Computed values

DFT-HSE06 run on monoclinic SrCaMg4O6 (space group C2) finished: ΔH_mix relative to SrCa5O6 (C2/m) and SrMg5O6 (C2/m) = 43.22 meV atom⁻¹